Simulation summary

ZrTiCu2 [Cm] was studied in DFT (LDA) (remark: doubtful: it includes the strain energy of another functional's geometry), where its formation energy equals -0.05 eV per atom.

CuO [P4/nmm] was studied in WC (remark: doubtful: it includes the strain energy of another functional's geometry), where its formation energy equals -0.40 eV per atom. Measurements on CuO (monoclinic, C2/c) find a formation enthalpy of -155.2 kJ/mol (298 K).

Within PBE+U, CoNb₂O₉Sr₃ [C2] is found to have a formation energy of -3.04 eV per atom.

beta-cristobalite SiO2 [I-42d] was studied in DFT-PBEsol, where its formation energy equals -2.77 eV per atom. As measured, SiO2 (phase not stated) has a formation enthalpy of -910.9 kJ/mol, or -3.147 eV/atom (298 K).

Within DFT-PBEsol, BaInLaO₄ [I4mm] is found to have a formation energy of -2.62 eV per atom.

GaPRu₂ [P2₁] was studied in MACE-MPA-0 (machine-learned potential), where its formation energy equals -0.41 eV per atom.

CdO₃Zn₂ [P3m1] was studied in DFT-PBE, where its formation energy equals -1.25 eV per atom.

Within DFT-PBEsol, Zr6CN5 [C2/m] is found to have a formation energy of -1.82 eV per atom.

Ba4Cr3SnO12 [C2/m] was studied in PBE+U, where its formation energy equals -2.54 eV per atom.

Within LAK, C₂TiV [R3̄m] is found to have a formation energy of -0.73 eV per atom.

B₂C₂MnRh₃ [P6̄m2] was studied in DFT-PBE (remark: doubtful: it includes the strain energy of another functional's geometry), where its formation energy equals 0.12 eV per atom.

Ge2SSe [R-3m] was studied in DFT-r2SCAN, where its formation energy equals -0.14 eV per atom.

Ba₃O₉Sn₂Zr [P4/mmm] was studied in DFT-r2SCAN, where its formation energy equals -2.89 eV per atom.

Within DFT-PBEsol, CoNi2Cu [P2/m] is found to have a formation energy of 0.08 eV per atom.

AlInN₂ [P3m1] was studied in DFT-PBEsol, where its formation energy equals -0.62 eV per atom.

Within DFT-r2SCAN, Ag6SiSb [Pmm2] (remark: doubtful: it includes the strain energy of another functional's geometry) is found to have a formation energy of 0.15 eV per atom.